Computed values

K2FePuO6 in Fm-3m, No. 225 by DFT-HSE06 => theoretical E_g^dir 2.55 eV
RbAgSO4 in P31c, No. 159 by DFT-r2SCAN => average QTAIM charge of Rb 0.90 e, average QTAIM charge of Ag 0.72 e, average QTAIM charge of S 4.04 e, average QTAIM charge of O -1.42 e
ScCoAs2 in P4/nmm by DFT-r2SCAN => density of states at the Fermi level 0.56 per eV per atom
La2Ir3Si in R-3m by DFT-r2SCAN => real part of the relative permittivity at 633 nm -0.68, imaginary part of the dielectric function at 633 nm 22
La2BeGa2O7 in P-421m, No. 113 by DFT-r2SCAN => absolute value of eQV_zz/h at the beryllium nucleus 0.026 MHz, highest Be NQR frequency 0.013 MHz, zz component of the Ga electric-field-gradient tensor in its principal axis system 4.37 ×10²¹ V/m², electric field gradient asymmetry η at the gallium nucleus 0.69, absolute value of eQV_zz/h at the gallium nucleus 18.1 MHz, highest Ga NQR frequency 9.72 MHz
Zr2ZnIn in P4/mmm, No. 123 by DFT-r2SCAN => real part of the relative permittivity at 633 nm 2.6, imaginary part of the dielectric function at 633 nm 14
KGaThCl6 in P-31c, No. 163 by r2SCAN + spin-orbit coupling => valence-band spin splitting Δ_v 0.00 meV, valence-band spin-splitting constant 0.00 eV Å, conduction band spin-splitting energy 0.00 meV, k-linear conduction-band spin-splitting coefficient 0.00 eV Å
PbEu(OH)2Br2 in Cm by DFT-r2SCAN => atomic volume 19.2 Å³ per atom